tetragonal BaCuF4 in P4/mbm, no. 127 by DFT-PBEsol => total magnetic moment per atom 0.2 μB per atom
Ni7Ge in Fm-3m, +3.6% biaxial strain in the (001) plane by r2SCAN+rVV10 => total magnetic moment per atom 0.5 μB per atom
KMnF2Cl2 in P4/mmm by r2SCAN-L => total magnetic moment per atom 0.7 μB per atom
tetragonal MnN, uniaxial strain ∥ [110]: +3%, transverse dimensions constant by DFT-r2SCAN => total magnetic moment per atom 0.0 μB per atom
rhombohedral MnCr2SnO6 in R3, no. 146 by HISS => total magnetic moment per atom 0.1 μB per atom
monoclinic ZnV2Te4 in C2/m, no. 12 by PBEsol+SOC => total magnetic moment per atom 0.6 μB per atom
cubic In2MnZnF6 in Fm-3m, no. 225, biaxially strained by +2% in the (110) plane by DFT-r2SCAN => total magnetic moment per atom 0.5 μB per atom
SrCu3O4 in Cmmm, -1% uniaxial strain along [010] by TM => total magnetic moment per atom 0.0 μB per atom